monoclinic Cs3NaU2S6 (cesium sodium uranium sulfide) (space group C2/m)
functional: r2SCAN+rVV10
magnetization M: 0.33 μB/atom

orthorhombic Ca-Rh-Ga compound CaRh2Ga5 (space group Immm)
functional: DFT-r2SCAN
reflectivity (450 nm): 57 %
reflectivity (550 nm): 60 %
reflectivity (633 nm): 60 %
reflectivity (650 nm): 59 %

hexagonal Yb-Cu compound YbCu2 (space group P63/mmc)
functional: DFT-r2SCAN
real relative permittivity (n² − k²) at 633 nm: -9.9
Im(ε) at 633 nm: 13

monoclinic Sc-Ni compound ScNi4 (space group C2/m)
functional: DFT-r2SCAN
Sc 3d partial density of states at the Fermi level per eV per Sc atom: 0.36
Ni 3d partial density of states at the Fermi level per eV per Ni atom: 0.77

cubic cesium hexafluororhenate(IV) (space group Fm-3m)
functional: DFT-HSE06
computed lowest direct bandgap: 4.17 eV

monoclinic Ni-Rh-Pd compound NiRhPd2 (space group Cm)
functional: DFT-r2SCAN
remark: metallic, and in good metals electrons carry most of the heat
ratio of bulk modulus to shear modulus: 2.44
longitudinal sound velocity: 5.22 km s⁻¹
S-wave velocity V_S: 2.69 km s⁻¹
average elastic wave velocity v_m: 3.01 km s⁻¹
Debye temperature (Θ_D): 374 K
amorphous limit of the lattice thermal conductivity: 1.0 W/(m K)

Rh2Ga (space group Pnma)
functional: DFT-r2SCAN
V/N: 13.7 Å3/atom

orthorhombic RbNiUSe3 (rubidium nickel uranium selenide) (space group Cmcm)
functional: r2SCAN+rVV10
mean Bader charge on rubidium atoms: 0.81 e
mean Bader charge on nickel atoms: 0.30 e
mean Bader charge on uranium atoms: 1.89 e
mean Bader charge on selenium atoms: -1.00 e